Calculated properties

r²SCAN+D4 predicts that CsBrF2 (Pnnm, orthorhombic) (at 6 gigapascals) has an average ε∞ of 2.830 and a polarization-averaged long-wavelength refractive index of 1.682.
HSE gives Sc4Al3GaO12 (P-1, triclinic) a calculated smallest direct gap of 6.738 eV.
optB88-vdW predicts that Na4BaP2 (R-3m, rhombohedral) has a hole conductivity effective mass (directional harmonic mean) of 0.758 m_e.
GGA-PBEsol gives SrPtAuIn (R3m, rhombohedral) an E_f of -0.61 eV atom⁻¹.
r²SCAN-L gives Ta2NbSi3C6 (P3m1, trigonal) a volume per atom of 12.3 A^3/atom.
MACE-MPA-0 (machine-learned potential) predicts that MgGa2S2Te2 (C2, monoclinic) has an E_f of -0.68 eV atom⁻¹.
r²SCAN gives CuGaTeSe (Cc, monoclinic) an E_f of -0.45 eV atom⁻¹.
HSE gives HfCoNiSi3 (R3m, rhombohedral) (+1% biaxial strain parallel to (0001)) a volume per atom of 14.5 A^3/atom.
OFR2 gives CaZrBi2 (C2/m, monoclinic) an electronic density of states near the Fermi level (within about 0.4 eV) of 0.306 states/eV per atom.
r²SCAN predicts that CaLiSn (I4/mmm) (on the lattice of CaLiBi) (remark: doubtful) has an electronic density of states near the Fermi level (within about 0.2 eV) of 0.643 states/eV per atom.
r²SCAN predicts that MgHgSn2As4 (I-4, tetragonal) (remark: without LO-TO splitting) has a top zone-centre optical mode of 287 cm⁻¹.
DD-RSH-CAM gives KLiSnS2 (C2/m, monoclinic) (at 3 gigapascals) a calculated smallest direct gap of 3.140 eV.